Computed values

1. CdSiAs2 (cadmium silicon diarsenide) in P-4m2, No. 115: r²SCAN E_form -0.1 eV atom⁻¹; vs experiment: CdSiAs2 (I-42d): formation enthalpy = -74.5 kJ/mol, or -0.193 eV/atom
2. LuSBr in P2_1/c, No. 14: r²SCAN calculated E_g^dir 3.14 eV
3. Fe4Co3Ge in Im-3m, No. 229: r²SCAN calculated band gap E_g 0.0 eV
4. Fe2SeS3 in P21: r²SCAN high-frequency dielectric constant ε_∞ (r2SCAN) 15.82
5. NaCoO2 in Fd-3m: r²SCAN E_form -1.5 eV atom⁻¹
6. RbNaIrO4 in P-1, No. 2: r²SCAN calculated band gap E_g 0.9 eV
7. Zr5O in P-3, No. 147: r²SCAN mass density 6.57 g/cm^3, cohesion energy 6.19 eV atom⁻¹, total DOS at the Fermi energy 0.841 per eV per atom
8. Cd3BeS4 in Cmcm, No. 63: r2SCAN+rVV10 cell volume per atom 23 A^3/atom
9. Ca2RhSi2 in C2/m, No. 12: r²SCAN E_form -0.8 eV atom⁻¹
10. Cu2TiAl in Fm-3m: r²SCAN E_form -0.3 eV atom⁻¹
11. K3AsS4 (potassium tetrathioarsenate) in I-43m, No. 217: r²SCAN net magnetization 0.0 Bohr magnetons per atom
12. Ga3PSe3 in C222_1, No. 20: r²SCAN cell volume per atom 24 A^3/atom
13. Li2MgSn in P6_3/mmc, No. 194: PBE mass density 2.97 g/cm^3, energy above the convex hull of competing phases 38 meV atom⁻¹, cohesion energy 2.29 eV atom⁻¹, total DOS at the Fermi energy 0.08 per eV per atom
14. LaAgO2 in Pnnm: r2SCANh net magnetization 0.0 Bohr magnetons per atom
15. Sb2S3 (antimony(III) sulfide) in Pna2_1, No. 33: HSE06 calculated E_g^dir 2.03 eV; vs experiment: Sb2S3 (Pnma): smallest direct gap = 1.72 eV (single crystal, direct, optical absorption)
16. Ca3Fe(SO4)4 in Pmm2, No. 25: r²SCAN (remark: the magnetic order is undecided) max. atomic moment 3.59 Bohr magnetons, spontaneous magnetization 0.16 T
17. NaMn2AsTe in I4mm: r2SCAN+rVV10 calculated E_g^dir 1.19 eV
18. CaPrAlO4 in I4mm, No. 107: HSE06 (remark: 4f levels left out) calculated E_g^dir 5.06 eV
19. Ba2P2PoS5 in P-1, No. 2: r2SCAN+rVV10 cell volume per atom 27 A^3/atom
20. Mg2Ti2NbN5 in Pnma, No. 62: r²SCAN calculated E_g^dir 0.14 eV
21. Lu2SnTe4 in Pnma: r2SCAN+rVV10 net magnetization 0.0 Bohr magnetons per atom
22. CuFeSeS in Pna2_1, No. 33: r²SCAN net magnetization 0.0 Bohr magnetons per atom
23. AlP (aluminium phosphide) in Pm-3n, No. 223: r²SCAN mass density 1.90 g/cm^3, cohesion energy 4.04 eV atom⁻¹; vs experiment: AlP (zincblende, F-43m): density = 2.42 g/cm³ (298 K), cohesive energy = 198 kcal/mol
24. CrNiB in Pnma, No. 62, treated as non-magnetic: r²SCAN mass density 7.52 g/cm^3, cohesion energy 4.98 eV atom⁻¹, total DOS at the Fermi energy 0.732 per eV per atom
25. Na5FeO3 in Cmc21: r²SCAN E_form -1.3 eV atom⁻¹
26. HgCr2O4 in Fd-3m: HSE06 calculated E_g^dir 3.13 eV, mass density 7.52 g/cm^3; vs experiment: density = 7.54 g/cm³ (cubic F)
27. BaCdTe2 in I4/mcm, No. 140: HSE06 E_form -1.3 eV atom⁻¹
28. ZrI (zirconium(I) iodide) in P4/nmm, No. 129: rev-vdW-DF2 E_form -0.4 eV atom⁻¹
29. CsGeH3 in P2_1/m, No. 11: HSE06 calculated E_g^dir 3.36 eV
30. SrYCuS3 in Cmcm, No. 63: HSE06 cell volume per atom 22 A^3/atom
31. Ir2P3H9 in R32, No. 155: HSE06 calculated band gap E_g 2.4 eV
32. Ba4MnO5 in Pmmn, No. 59: PBE net magnetization 0.0 Bohr magnetons per atom